Simulation summary

1. monoclinic Ga2O3, Ni atom occupying a Ga lattice site, charge -1, spin 1, on the Ga site with 6 O at a mean 2.00 Å, about Cs symmetry, nucleus: Ni with 6 O at 2.01 to 2.14 Å, part of the defect and with the most spin: PBEsol on HSE06 geometries (remark: transition-metal guests' couplings missed their lab check; much of the isotropic part may be the PAW potential's error; the orbital term is left out, and may be large) isotropic ⁶¹Ni hyperfine interaction 58.6 MHz
2. defect complex V_O + 2 F near the heterointerface of an amorphous HfO2 film on amorphous InGaZn4O7, depth in a-HfO2 = 1.0 Å, relative to interface 1: r2SCAN (remark: one site in one model; not checked against measurements) energy released on binding 2 free F atoms at constant charge 0 11.52 eV
3. wurtzite AlN with B on 16.7% of the cation sites and Gd on 16.7% of the cation sites, stress-free, one quasi-random Al32B8Gd8N48 cell: r²SCAN+rVV10 (remark: this method missed its lab check) kt^2 7.1 %
4. TaN (P-6m2), isolated [10-10] nanowire with a diameter of 0.73 nm, made, Ta10N10 per period, 20 atoms in total: r2SCAN (remark: not checked against measurements; magnetic here, unlike the bulk, perhaps spuriously) energy ΔE above the bulk crystalline phase (T = 0 K) 1.234 eV per atom, effective surface energy γ_eff at 0 K (excess energy per nominal area) 3.37 J/m^2
5. 4H-SiC, pair made of a Si vacancy defect and O in an interstitial position, 4H polytype, charge -1, spin 1/2, on the hexagonal site of Si, about Cs symmetry, nucleus: C with 4 Si at 1.88 to 1.90 Å, 2.87 Å from the atom with the most spin: r²SCAN on HSE06 geometries spin density integrated over the atom's Voronoi cell 0.026 electrons
6. adsorbed SiF2 on β-Si3N4(0001) with surface densities of 6.0 nm⁻² NH2 and 6.0 nm⁻² NH, 0.67 intact molecules per nm²: ωB97M-V//r²SCAN+rVV10 (remark: not checked against measurements; at best metastable, as a reacted form is lower in r2SCAN+rVV10) adsorption energy, negative when adsorption is favourable -1.15 eV
7. Si0.5Ge0.5(100)-(2×1) slab with every dimer atom bonded to a single F, etch step (*Si)2(*SiF)GeF + F2(g) → (*Si)2GeF2 + *SiF2 (F2 breaking the Ge-Si dimer bond), Ge site with initial d(Ge–F) = 1.74 Å and d(Ge–Si) = 2.40, 2.41, 2.46 Å, 1.22 nm² supercell: r²SCAN+rVV10 (remark: not checked against measurements; one random arrangement of the alloy) ΔE from the separated reactants to the product -7.71 eV
8. sinoite (Si2ON2), Sb atom occupying a Si lattice site: DD-RSH-CAM (remark: a charge may not be stable; this method missed its lab check on levels) ZPL position for hole capture by a center of charge 0 4.32 eV, lattice reorganization energy λ (h⁺ capture, initial q = 0) 1.95 eV, ⟨ħω⟩ (h⁺ capture, initial q = 0) 65 meV, Huang–Rhys factor S (lower bound, hole capture, q = 0) 29.9, classical nonradiative hole-trapping barrier (defect charge 0 before capture) 0.72 eV, vertical emission energy for radiative hole capture by the 0 state 2.37 eV
9. gas-phase ligand exchange Ni(CH2CHCH2)Cp + Al(CH3)3 → Ni(CH2CHCH2)(CH3) + Al(CH3)2Cp: ωB97M-V//ωB97X-D3(BJ) (remark: not checked against measurements) enthalpy change of the reaction at 298 K 134.6 kJ/mol, reaction free energy ΔG at 100 °C and 1 bar 125.0 kJ/mol, reaction free energy ΔG at 200 °C and 1 bar 122.2 kJ/mol, reaction free energy ΔG at 300 °C and 1 bar 119.3 kJ/mol, reaction free energy ΔG at 400 °C and 1 bar 116.4 kJ/mol
10. adlayer of CoCp on Co/Si-terminated CoSi2(110), 1.21 nm² surface supercell: optB88-vdW//rev-vdW-DF2 (remark: not checked against measurements; the program warned about an electronic state) E_form per adsorbate (mean, 4.9 nm⁻², reference states Co(s), CH4(g), H2(g)) 5.65 eV
11. ferroelectric TaLiO3 (R3c), Ti in an interstitial position: r²SCAN with HSE06 band edges (remark: a lower state may be missing; the guest may have taken a host atom's site; a further charge may be stable) upper limit of the stable charge-state range 4 e, lowest stable net charge 0.00 e
12. Al2O3 (amorphous) on Ga2O3(-201) (β phase), Ga atom (bonded to 6 O at 1.94 to 2.08 Å; 7.0 Å into the β-Ga2O3 from the interface) in a stack: r²SCAN ΔSCF on HSE06 geometries (remark: atoms' shifts narrowly missed their lab check; one small model of the interface; the glass has partly ordered) Ga 2p XPS chemical shift from the mean line in the interior of the β-Ga2O3 layer -0.07 eV
13. amorphous SiO2 with 4.1 F per nm², N atom (bonded to 2 C, and to Si of the surface) of intact adsorbed imidazole, coverage 0.69 per nm²: PBEsol ΔSCF on r²SCAN+rVV10 geometries (remark: its lab check passed, but had no case like this; one small patch, and a learned potential made the glass; the surface is metastable, as it has a lower form) N 1s binding energy (referenced to the vacuum level of the adsorbate-free surface, calibrated to one measured line) 406.72 eV
14. reaction Ru(cyclo[C(CH(CH3)2)CHCHC(CH2)CHCH])(tmm)* → Ru(tmm)* + cyclo[C(CH(CH3)2)CHCHC(CH2)CHCH]* on Ru(0001), tmm: trimethylenemethane: harmonic transition-state theory on rev-vdW-DF2 (remark: this method missed its lab check on barriers; close to its periodic image, so may depend on the cell's size; the barrier may be too low, as DFT didn't follow the whole path) log10(kf/s⁻¹) at 200 °C 4.3, log10(kf/s⁻¹) at 300 °C 5.7, log10(kf/s⁻¹) at 400 °C 6.6, log10 of the reverse rate coefficient in s⁻¹ per surface site at 300 °C, for unit coverages of the reacting species 3.7
15. isolated neutral H–Se diatomic system, most stable electronic state found within the spin-unrestricted approach: scalar-relativistic r²SCAN ⟨S²⟩ at 1.2 Å 0.75
16. gas-phase dissociative electron attachment e⁻ + nPr → CH3CH2CH⁻ + H, parent molecule: propyl radical: CCSD(T)//ωB97X-D3(BJ) (remark: not checked against measurements) thermochemical threshold Eth(0 K) 4.05 eV
17. solid Ru(C13H19)2 (C13H19 has SMILES C=C(C)[CH-]C1=CCC2CC1C2(C)C), molecular crystal, space group P21, 2 formula units per primitive cell, hypothetical packing copied from the Fe analogue: r²SCAN-D4//rev-vdW-DF2 (remark: the same calculation in rev-vdW-DF2 missed its lab check on differences between like compounds) static-lattice sublimation energy 117.3 kJ/mol, ΔH_subl at 298 K (est., static energy less 2RT) 112.3 kJ/mol, change in D4 dispersion energy on sublimation (static, gas minus crystal) 88.2 kJ/mol
18. GaN(10-10) fully covered with Ga-OH and N-H groups (one OH per top Ga, one H per top N), surface O atom (bonded to H and Ga; accepting an H bond from N; level with the surface's top heavy atom; one of 6 alike): r²SCAN on r²SCAN+rVV10 geometries initial-state Bader charge of O (no core hole) -1.28 e, atoms-in-molecules (AIM) charge on O with the core vacancy present and its charge counted -0.83 e
19. amorphous InGaZnO4 (cooled at 270 K/ps), Zn atom (bonded to 4 O; 3.74 Å from the defect) at interstitial H (charge -1; as H on metal; nearest metals In at 1.9 Å, In at 1.9 Å, Zn at 2.9 Å, Ga at 3.1 Å and Zn at 3.7 Å): HSE06 on r²SCAN geometries (remark: such values missed their lab check; a learned potential made the glass; usually not the lowest form at this charge) C_Q(⁶⁷Zn) -34.5 MHz
20. one H2O molecule on free-standing monolayer 1H-MoS2 with two S vacancies, one in each face and as close as they can be, dissociated and chemisorbed: RPBE-D3(0) on r²SCAN+rVV10 geometries (remark: one such state, which may not be the lowest) total spin moment Ms 2 μB
21. Ga vacancy with 2 added H near the amorphous Al2O3/amorphous InGa3Zn2O8 interface, depth in a-InGa3Zn2O8 = 2.2 Å, relative to interface 1: HSE06 (remark: one site in one model; shallow levels aren't counted; includes a wider rearrangement of the stack) equilibrium charge state for EF = E_VBM of a-InGa3Zn2O8 3 e, stable charge q with the Fermi energy at the amorphous InGa3Zn2O8 conduction-band edge -1 e
22. the reaction CHCHCHCHCO* + O* → CCHCHCHCO* + OH* on Co(0001): RPBE//rev-vdW-DF2 Ea relative to separately adsorbed reactants 1.15 eV
23. the reaction Mo(N(CH3)2)3N* + H* → Mo(N(CH3)2)2N* + HN(CH3)2* on Mo/N-terminated β-Mo2N(001): harmonic transition-state theory on RPBE//rev-vdW-DF2 log10 of the forward rate coefficient in s⁻¹ per surface site at 200 °C, for unit coverages of the reactants -2.9, log10 of the forward rate coefficient in s⁻¹ per surface site at 300 °C, for unit coverages of the reactants -0.1, log10 of the forward rate coefficient in s⁻¹ per surface site at 400 °C, for unit coverages of the reactants 1.9, log10 of the reverse rate coefficient in s⁻¹ per surface site at 300 °C, for unit coverages of the reacting species 0.7
24. one Mo atom on a free-standing InSe monolayer missing one Se atom from its upper face, adatom binding site reached from the lower side: r²SCAN+rVV10 (remark: this method missed its lab check) signed height from the midplane of the layer, positive above -4.14 Å
25. wurtzite Zn0.67Mg0.33O with Sn on 2.08% of the cation sites and compensating vacancies on 2.08% of the cation sites, stress-free, one quasi-random Zn30Mg16SnO48 cell, single domain: LDA (remark: not checked against measurements; linear only in small strains; functionals disagree widely) piezoelectric tensor element e33 2.82 C/m²
26. amorphous In-Ga-O with In:Ga = 1:1, Ga atom (neighbours O at 1.81, 1.83 and 1.83 Å; nearest metal Ga at 2.73 Å; 1.77 Å from the defect) at an O vacancy (charge +1; the missing O was bonded to 1 In and 2 Ga; nearest metals Ga at 1.7 Å, Ga at 1.8 Å, In at 2.5 Å, In at 3.5 Å and In at 3.8 Å): r2SCAN (remark: not checked against measurements; a learned potential made the glass; this method's Ga and In couplings were 30 to 70% too small in two measured radicals; the isotropic part lacks core polarization; this form is never the stable one in HSE06) ⁶⁹Ga isotropic HFC constant 516 MHz, smallest-magnitude principal component of the ⁶⁹Ga HFC tensor 464 MHz, intermediate-magnitude principal value of the ⁶⁹Ga hyperfine tensor 470 MHz, ⁶⁹Ga hyperfine tensor eigenvalue of greatest magnitude 615 MHz
27. gaseous RhMeF, name: fluoro(methyl)rhodium: binary-encounter-Bethe (BEB) theory on Hartree-Fock orbitals with an ωB97M-V threshold (remark: not checked against measurements; Hartree-Fock's electronic state may differ from DFT's) σ_ion (total, electron impact, 70 eV) 9.04 Å², σ_ion (total, electron impact, 100 eV) 9.15 Å², σ_ion (total, electron impact, 200 eV) 7.78 Å², σ_ion (total, electron impact, 500 eV) 4.85 Å², σ_ion (total, electron impact, 1000 eV) 3.02 Å²
28. Hf0.5Zr0.5O2 (polar orthorhombic Pca2₁) doped with Mg on 3.12% of the cation sublattice and charge-balanced by vacancies on 1.56% of O sites, (111)-oriented film at -1% epitaxial strain, biaxial, one Zr16Hf15MgO63 special quasirandom structure, uniform switching through the t-phase: LDA (remark: the same calculation in r2SCAN+rVV10 missed its lab check; real films switch at far lower fields) intrinsic coercive field from the maximum slope of the switching path, forward 10.6 MV/cm, intrinsic coercive field from the maximum slope of the switching path, backward 10.1 MV/cm
29. amorphous Ga-Zn-O with Ga:Zn = 1:5, O atom (bonded to 4 Zn; 3.08 Å from the defect) at an O vacancy holding two H (charge 0; as two H on metals; the missing O was bonded to 4 Zn; nearest metals Zn at 1.7 Å, Zn at 1.8 Å, Zn at 2.8 Å, Zn at 2.9 Å and Zn at 3.7 Å): r2SCAN (remark: such values missed their lab check; a learned potential made the glass) ¹⁷O NMR quadrupolar coupling parameter C_Q -1.97 MHz, electric field gradient asymmetry parameter 0.71
30. m-HfO2, La atom occupying a Hf lattice site, charge +1, spin 1, about C1 symmetry, nucleus: O with 2 Hf at 2.04 to 2.22 Å, 1 O at 2.29 Å and 1 La at 2.34 Å, with the most spin, mean of 2 alike: HSE06 (remark: a lower, rearranged state exists) ¹⁷O principal hyperfine coupling constant (smallest in magnitude) 10.1 MHz, oxygen-17 hyperfine interaction tensor eigenvalue with the middle absolute value 10.6 MHz, ¹⁷O HFC principal value Aii (greatest in magnitude) -111 MHz, core-polarisation term of the isotropic ¹⁷O HFCC 34.7 MHz
31. amorphous 1:2:1 indium-gallium-zinc oxide, O atom (bonded to 1 In and 3 Zn; 3.37 Å from the defect) at an O vacancy (charge 0; the missing O was bonded to 1 In, 1 Ga and 1 Zn; nearest metals Ga at 1.6 Å, Zn at 1.8 Å, In at 2.0 Å, Zn at 3.4 Å and Ga at 3.5 Å): LAK on r²SCAN geometries (remark: such values missed their lab check; a learned potential made the glass) ¹⁷O NMR quadrupolar coupling parameter C_Q -1.46 MHz
32. polar orthorhombic (Pca21) ZrO2 with N on 3.12% of the anion sites and F on 3.12% of the anion sites, at zero stress, Zr32O60N2F2 supercell without domain walls, tensor axes: 1 long axis, 3 along P (P = 0 in fluorite): r2SCAN (remark: not checked against measurements) elastic constant C44 83 GPa, elastic constant C55 82 GPa, elastic constant C66 117 GPa